DFT results

Si3GeSn2 [P3m1, trigonal], -3% (0001) biaxial strain, out-of-plane dimension fixed by r²SCAN -> near-Fermi-level density of states (DOS, window half-width ≈ 0.4 eV) 0.161 states/eV per atom, strain-induced change in total energy 25.03 meV/atom, average in-plane stress (tensile positive) -5.617 GPa
Ni13Pd3 [P-6m2, hexagonal], at 10 gigapascals by SOGGA -> near-Fermi-level density of states (DOS, window half-width ≈ 0.4 eV) 1.540 states/eV per atom, spin polarization near E_F -61.11 %, maximum local spin moment 0.679 μ_B
Sn2InAu9 [P-6m2, hexagonal], -1.5% (0001) biaxial strain by GGA-PBEsol -> near-Fermi-level density of states (DOS, window half-width ≈ 0.4 eV) 0.316 states/eV per atom, average in-plane stress (tensile positive) 0.192 GPa
Au5Co4 [I4/mmm, tetragonal], spin polarization neglected by r²SCAN -> near-Fermi-level density of states (DOS, window half-width ≈ 0.4 eV) 2.014 states/eV per atom